Calculated properties

Compound & System & Theory & Remark & Result \\
\hline
fluorinated rutile TiO$_2$(110) (5.2 terminal F/nm², 5.2 bridging F/nm²) & etch step *TiF2 + *O + HF(g) + H2O(g) → *TiF2-F + *O-H + H2O(g) (HF splitting its H-F bond over TiF2 and O, with H2O as the proton's relay), at a site where one Ti atom starts bonded to O at 1.86, O at 1.90, O at 1.90, O at 2.02, F at 1.97, F at 1.97 Å, 1.15 nm² cell & r²SCAN+rVV10 & not checked against measurements; sensitive to the slab's thickness; the surface is metastable, as it has a lower form & total binding energy of the two co-adsorbed molecules before reaction (negative if bound) -0.90 eV; net reaction energy including product desorption, relative to the separated reactants 0.43 eV \\
β-phase Si$_3$N$_4$ (0001) surface functionalized with NH$_2$ at 6.0 groups/nm² and NH at 6.0 groups/nm² & etch step (*N)2(*NH)HfF + HF(g) + H2O(g) → (*N)2HfF2···*NH2 + H2O(g) (HF adding across the Hf-N back bond (to *NH), with H2O as the proton's relay; Hf in place of the reacting Si atom; the site also has a dative bond to *NH), 1.50 nm² cell & rev-vdW-DF2//r²SCAN+rVV10 & not checked against measurements & total binding energy of the two coadsorbed reactants relative to the free molecules and surface (negative if bound) -1.41 eV \\
fluorinated monoclinic ZrO2(001), with 7.5 bridging F per nm² & etch step *ZrF2 + *O + HF(g) + HF(g) → *ZrF2-F + *O-H + HF(g) (HF splitting its H-F bond over ZrF2 and O, with a second HF as the proton's relay), 1.07 nm² cell & r²SCAN+rVV10 & not checked against measurements & total binding energy of the two coadsorbed reactants relative to the free molecules and surface (negative if bound) -1.58 eV; energy of the separated products relative to the separated reactants -1.53 eV; reaction energy ΔE$_r$ (free reactants to adsorbed products, desorption excluded) -2.15 eV; desorption energy E$_{des}$ of the volatile product 0.62 eV \\
amorphous SiO$_2$ surface with an OH density of 4.1 nm⁻² & etch step (*O)2SiF(OH) + HF(g) + NH3(g) → (*O)2SiF2 + H2O(g) + NH3(g) (HF replacing OH, with NH3 as the proton's relay), at a site where one Si atom starts bonded to F at 1.59, O at 1.59, O at 1.61, O at 1.63 Å, 1.45 nm² cell & rev-vdW-DF2//r²SCAN+rVV10 & not checked against measurements; a proton is already shared or passed in the adsorbed state; one patch of a glass that a learned potential made; one site of one small amorphous model; the reference surface relaxed to a lower form; the surface is metastable, as it has a lower form & total binding energy of the two co-adsorbed molecules before reaction (negative if bound) -1.57 eV \\
a-Si$_2$N$_2$O (1.7 NH$_2$ nm⁻², 3.4 OH nm⁻², 3.4 NH nm⁻²) & etch step (*NH)2(*O)SiF + HF(g) + H2O(g) → (*NH)(*O)SiF2 + *NH2 + H2O(g) (HF breaking the Si-N back bond, with H2O as the proton's relay), at the Si that starts bonded to F at 1.59, O at 1.64, N at 1.69 and N at 1.71 Å, whose 1.71 Å bond breaks, 1.18 nm² cell & RPBE//r²SCAN+rVV10 & not checked against measurements; a proton is already shared or passed in the adsorbed state; one patch of a glass that a learned potential made; one site of one small amorphous model; the surface is metastable, as it has a lower form & total binding energy of the two coadsorbed reactants relative to the free molecules and surface (negative if bound) -0.78 eV \\
H-covered Ge(111) with one adatom bound to each topmost Ge & etch step (*Ge)GeF3 + HF(g) + H2O(g) → *GeH + GeF4(g) + H2O(g) (HF breaking the last Ge-Ge back bond, with H2O as the proton's relay; once the site has reacted with 2 HF), 1.25 nm² cell & rev-vdW-DF2//r²SCAN+rVV10 & not checked against measurements & total binding energy of the two coadsorbed reactants relative to the free molecules and surface (negative if bound) -0.95 eV; energy of reaction for the most favourable site examined, with reactants and products at infinite separation 0.35 eV \\
GaAs(100)-(2 × 2) As-dimer surface, each dimer holding one H & etch step *Ga + *AsH + HF(g) + NH3(g) → *Ga-F + *AsH-H + NH3(g) (HF splitting its H-F bond over Ga and AsH, with NH3 as the proton's relay), 1.28 nm² cell & HSE06-D3(BJ)//r²SCAN+rVV10 & not checked against measurements & total binding energy of the two co-adsorbed molecules before reaction (negative if bound) -1.05 eV; net reaction energy including product desorption, relative to the separated reactants 0.08 eV; energy of the adsorbed products relative to the separated reactants, before desorption -0.19 eV; desorption energy of the product molecule 0.27 eV \\
silicon (100)-(2×1) with a single hydrogen on each dimer atom & etch step (*Si)Si(OH)3 + H2O(g) + H2O(g) → *SiH + H2O(g) + Si(OH)4(g) (H2O breaking the last Si-Si back bond, with a second H2O as the proton's relay; once the site has reacted with 2 H2O), 1.18 nm² cell & r²SCAN+rVV10 & not checked against measurements & total binding energy of the two co-adsorbed molecules before reaction (negative if bound) -1.03 eV; net reaction energy including product desorption, relative to the separated reactants -1.10 eV; energy of the adsorbed products relative to the separated reactants, before desorption -1.88 eV; energy required to desorb both product molecules into the gas phase 0.78 eV \\